Calculations on KRhSe₂ (101̄0) (#164) (thickness t = 9.9 Å) with DFT (PBEsol) yield a calculated minimum direct band gap of 0.175 eV.
With PET-OMat-S (machine-learned potential), we obtain for Ag₅Sc₄Zr (#123) a lowest ω_opt(Γ) (< 0 if imaginary) of 46.83 cm⁻¹.
Calculations on neutral helium in an interstitial position in CaZn (#63) (24-atom host supercell, Zn-rich regime) with PET-OMat-S (machine-learned potential) yield a defect formation enthalpy ΔHf of 0.00 eV.
With HISS, we obtain for the (10-10) surface of Ti2CoGa3 (P63/mmc) (4.3 Å film) (remark: doubtful: it includes the strain energy of another functional's geometry) a surface energy per unit area of 1.57 J/m².
With DFT (r2SCAN), we obtain for IrCo6Pt (Pmmm) a DOS near EF (about ±0.4 eV) of 0.930 states/eV per atom, an electron spin polarization in an energy window around EF of -58.85 % and a maximum local spin moment of 1.994 μB.
Calculations on FGaMoO₄ (001) (#129) (thickness t = 8.0 Å) with DFT (LDA) yield an E_vac − E_CBM of 5.28 eV.
With MACE-MPA-0 (machine-learned potential), we obtain for AsNaSr (#216) a longitudinal sound speed in the polycrystalline material of 4.002 km/s, a S-wave velocity of the polycrystalline material of 2.234 km/s and a Debye temperature ΘD from the average sound velocity of 236.8 K.
With vdW-DF3-opt1, we obtain for a (110)-oriented film of AuInMg (~9 Å thick, outermost Au replaced by Cu) a work function of 4.10 eV.
Calculations on a neutral Fe-on-Si antisite (9-fold site) in Zr2FeSi2 (C2/m) (30-atom cell, from the pure elements) with DFT (LDA) (remark: doubtful: it includes the strain energy of another functional's geometry) yield a defect formation enthalpy ΔHf of 2.92 eV.
Calculations on zinc incorporated on the magnesium sublattice in CaCl₆Li₂Mg (#146) (1 out of 4) with PET-OMat-S (machine-learned potential) yield a substitutional energy of 2.44 eV.
Calculations on FeGe₂In₃Sc₃ (101̄0) (#189) (thickness t = 12.2 Å) with hybrid DFT (HSE06) yield a DOS near EF (about ±0.2 eV) of 0.342 states/eV per atom.
Calculations on CuNiO₂ (#98) with MACE-MPA-0 (machine-learned potential) yield an average volume per atom of 11.0 Å3/atom.
With hybrid DFT (HSE06), we obtain for a neutral Ga-on-La antisite in La2Au4Ga3Sb (P-4m2) (30-atom cell) a DOS near EF (about ±0.4 eV) of 0.369 states/eV per atom.
With PET-OMAD-S (machine-learned potential), we obtain for Mo₆VW₅ (#71) a bulk modulus K of 269 GPa.
With DFT (LDA), we obtain for N substituting for S (site 2 of 3) in a sheet of HfPt2S3Se3 (1 in 9) a net spin magnetisation per cell of 0.993 μB and a maximum local spin moment of 0.647 μB.
Calculations on BaOSSr (#119) with PBEsol+D3 yield a hole effective mass (harmonic mean over directions) of 0.617 mₑ and a largest normal-mode wavenumber at the simulation cell's Brillouin-zone center of 384.4 cm⁻¹.
With DFT (PBEsol), we obtain for AgCuW (#107) an average volume per atom of 14.5 Å3/atom.
With DFT (PBEsol), we obtain for Sr3Sn2GeF18 (Immm) a calculated electronic band gap of 5.57 eV.
With r2SCAN+rVV10, we obtain for Cs₂Ni₃S₄ (110) (#69) (thickness t = 7.6 Å) a maximum local spin moment of 0.681 μB.
Calculations on Nb₂Ti₃ (#139) with DFT (r2SCAN) yield a ΔEf of 0.09 eV atom⁻¹.
Calculations on Br₁₀CsRbSn₄ (#97) with hybrid DFT (HSE06) yield a calculated electronic band gap of 3.19 eV.
With hybrid DFT (HSE06), we obtain for arsenic incorporated on the sulfur sublattice (site 2 of 3) in Ag₄Rb₂S₃ (#12) (1 out of 12) a substitutional energy of 1.90 eV.
Calculations on a neutral indium-on-yttrium antisite defect in In₃N₆Sc₂Y (#99) (48-atom cell, μi = μi(pure element)) with DFT (PBEsol) yield a defect formation enthalpy ΔHf of 3.85 eV.
Calculations on AuCu₄Pd₂ (#63) with DFT (r2SCAN) yield a ΔEf of -0.10 eV atom⁻¹.